HSE06 on r²SCAN geometries predicts that a Ga atom (bonded to 5 O; 3.23 Å from the defect) at interstitial H (charge -1; as H on metal; nearest metals Ga at 1.7 Å, Ga at 1.8 Å, Ga at 2.5 Å, In at 2.8 Å and Ga at 3.2 Å) in amorphous InGaZnO4 (cooled at 270 K/ps) (remark: such values missed their lab check; a learned potential made the glass; usually not the lowest form at this charge; includes a lasting rearrangement of the glass; the sign means little, as η is near 1) has a nuclear quadrupole coupling constant C_Q of ⁷¹Ga of -22.9 MHz.